Formula; Case; Functional; Remark; E_bulk(parent crystal, same strain) − E_bulk(monoclinic P21/c, unstrained) [meV per cation]
freestanding (110)-oriented tetragonal ZrO₂ (P42/nmc) thin film with a thickness of 6 cation layers; indices based on a 3.6 × 3.6 × 5.2 Å unit cell, -1.5% in-plane biaxial strain, no adsorbates; HSE06 on r2SCAN+rVV10 geometries; not checked against measurements; 111.4